Simulation summary

## β-gallia, defect pair of C on the O site and Ge on the Ga site, charge 0, spin 1/2, on the Ga site with 4 O at a mean 1.84 Å and the O site with 3 Ga at a mean 1.87 Å, about C1 symmetry, nucleus: Ge with 3 O at 1.79 to 1.81 Å and 1 C at 1.83 Å, part of the defect, 1.83 Å from the atom with the most spin
r2SCAN on HSE06 geometries results
⁷³Ge quadrupolar coupling constant: 63.1 MHz
spin-up minus spin-down electron count in the atom's Voronoi cell: 0.018 electrons

## rutile GeO2 [P42/mnm], Fe on Ge's site, charge -1, spin 5/2, about D2h symmetry, nucleus: Ge with 6 O at 1.85 to 1.93 Å, 3.42 Å from the atom with the most spin, mean of 4 alike
HSE results
⁷³Ge quadrupolar coupling constant: 11.7 MHz
η_EFG: 0.43
spin-up minus spin-down electron count in the atom's Voronoi cell: 0.003 electrons
l = 0 projected spin population in the atom's PAW sphere: 0.001 electrons
p-projected spin magnetization within the atom's PAW sphere: 0.001 electrons
d-projected spin magnetization within the atom's PAW sphere: 0.001 electrons

## α-quartz silicon dioxide [P3221], defect pair of Ga on the Si site and Ge on the Si site, charge +1, spin 1, about C1 symmetry, nucleus: Ge with 4 O at 1.70 to 1.83 Å, part of the defect, 1.83 Å from the atom with the most spin
r2SCAN on HSE06 geometries results
⁷³Ge quadrupolar coupling constant: -45.5 MHz
spin-up minus spin-down electron count in the atom's Voronoi cell: -0.012 electrons

## α-Al2O3 [R-3c], Ca on Al's site next to Ge on Al's site, charge -1, spin 1/2, about C3 symmetry, nucleus: Ge with 6 O at 2.02 to 2.05 Å, part of the defect and with the most spin
PBEsol on HSE06 geometries results
remark: this charge is never the stable one
⁷³Ge quadrupolar coupling constant: 3.23 MHz
spin-up minus spin-down electron count in the atom's Voronoi cell: 0.370 electrons

## beta-silicon nitride [P63/m], defect pair of Ge on the Si site and Ge on the Si site, charge -1, spin 1/2, about C1 symmetry, nucleus: Ge with 4 N at 1.81 to 1.83 Å, part of the defect, 3.2 Å from the atom with the most spin
r2SCAN on HSE06 geometries results
remark: this charge is never the stable one
⁷³Ge quadrupolar coupling constant: 19.4 MHz
spin-up minus spin-down electron count in the atom's Voronoi cell: 0.002 electrons